First-principles data

Within rev-vdW-DF2, the dissociation of adsorbed N2H4 into adsorbed NH2NH and H on Rh(211) at an EtCp precoverage of 1.7 nm⁻² (1.78 nm² of surface per periodic cell) is found to have a N–H distance in the transition state, breaking bond of 1.58 Å, a ν‡ (magnitude of the imaginary frequency, fixed slab) of 917 cm-1, a q_Bader(ads) at the TS of -0.06 e and a zero-point vibrational energy correction to the forward reaction barrier of -0.25 eV.
the reaction Ta(N(CH3)2)4(NH3)* → Ta(HN(CH3)2)(N(CH3)2)3(NH2)* on N-terminated ε-TaN(10-11) was studied in rev-vdW-DF2 (remark: a reactant or product has no intact minimum; further bonds break past the saddle), where its N–H distance in the transition state, breaking bond equals 1.26 Å, its N···H distance in the TS geometry (bond making) equals 1.35 Å, its ν‡ (magnitude of the imaginary frequency, fixed slab) equals 1245 cm-1, its q_Bader(ads) at the TS equals -0.06 e and its zero-point vibrational energy correction to the forward reaction barrier equals -0.15 eV.
the bond-breaking step that turns adsorbed CNH into adsorbed CN plus hydrogen adatom on Al/Ru-terminated RuAl(110) was studied in rev-vdW-DF2, where its N–H distance in the transition state, breaking bond equals 1.47 Å, its ν‡ (magnitude of the imaginary frequency, fixed slab) equals 983 cm-1, its q_Bader(ads) at the TS equals -0.64 e and its zero-point vibrational energy correction to the forward reaction barrier equals -0.13 eV.
the reaction Hf(CH3O)(MeCp)2(NH)* → Hf(CH3O)(MeCp)2N* + H* on Hf/N-terminated HfN(100) was studied in rev-vdW-DF2, where its N–H distance in the transition state, breaking bond equals 1.51 Å, its ν‡ (magnitude of the imaginary frequency, fixed slab) equals 1363 cm-1, its q_Bader(ads) at the TS equals -1.26 e and its zero-point vibrational energy correction to the forward reaction barrier equals -0.08 eV.
CH2NH2* → CH2NH* + H* over the clean Al-terminated D023-ZrAl3(110) surface was studied in rev-vdW-DF2, where its N–H distance in the transition state, breaking bond equals 1.46 Å, its ν‡ (magnitude of the imaginary frequency, fixed slab) equals 1207 cm-1, its q_Bader(ads) at the TS equals -1.51 e and its zero-point vibrational energy correction to the forward reaction barrier equals -0.22 eV.
Within rev-vdW-DF2, NH decomposition (NH* → H* + N*) over Ru(10-15) already covered by 8.9 NH per nm² (1.35 nm² of surface per periodic cell) (remark: the layer rearranges into a higher form than its reference, and a lower one may exist) is found to have a N–H distance in the transition state, breaking bond of 1.41 Å, a ν‡ (magnitude of the imaginary frequency, fixed slab) of 1185 cm-1, a q_Bader(ads) at the TS of -0.83 e and a zero-point vibrational energy correction to the forward reaction barrier of -0.16 eV.
Within rev-vdW-DF2, the formation of MoNI3* and H* from Mo(NH)I3* on the Mo/N-terminated β-Mo2N(001) slab (remark: further bonds break past the saddle) is found to have a N–H distance in the transition state, breaking bond of 1.41 Å, a ν‡ (magnitude of the imaginary frequency, fixed slab) of 1351 cm-1, a q_Bader(ads) at the TS of -1.19 e and a zero-point vibrational energy correction to the forward reaction barrier of -0.17 eV.
dissociation of adsorbed CH2NH2 into CH2NH* and H* on Al-terminated NiAl(100) was studied in rev-vdW-DF2, where its N–H distance in the transition state, breaking bond equals 1.58 Å, its ν‡ (magnitude of the imaginary frequency, fixed slab) equals 1166 cm-1, its q_Bader(ads) at the TS equals -1.61 e and its zero-point vibrational energy correction to the forward reaction barrier equals -0.24 eV.